Task: estimate the r2SCAN result for AgCu<sub>2</sub>Pd (#123).
Answer: Fermi-level density of states 0.26 per eV per atom

Task: estimate the HSE06 result for C32H32N2O4S4 (P-1).
Answer: calculated bandgap energy 1.8 eV

Q: What does r2SCAN give for Zn<sub>3</sub>Ca<sub>4</sub>Si (#25)?
A: The reflectivity (450 nm) is 44 %, the reflectivity (550 nm) is 54 %, the reflectivity (633 nm) is 63 % and the reflectivity (650 nm) is 65 %.

Task: estimate the r2SCAN result for Al<sub>9</sub>NiMg (#194).
Answer: reflectivity (450 nm) 77 %, reflectivity (550 nm) 72 %, reflectivity (633 nm) 71 % and reflectivity (650 nm) 70 %